Crystal & Case & Method & Result \\
\hline
intermediate in the aqueous cleavage of the P-O bond of PO(OH)2-OPO(OH)2 (a cluster model of phosphosilicate glass) by acid hydrolysis with H3O⁺ & 3 further explicit waters, etchant at 1 mol/L, associative path; at this point: adduct & B3LYP-D4/C-PCM & d(P–O) for the bond to the leaving group 1.693 Å \\
intermediate in the aqueous cleavage of the P-O bond of PO(OH)2-OPO(OH)2 (a cluster model of phosphosilicate glass) by F⁻ & 3 further explicit waters, etchant at 1 mol/L, associative path; at this point: adduct & B3LYP-D4/C-PCM & d(P–O) for the bond to the leaving group 1.820 Å; length of the new P-F bond 1.702 Å; angle of the new bond relative to the bond to the leaving group 171 ° \\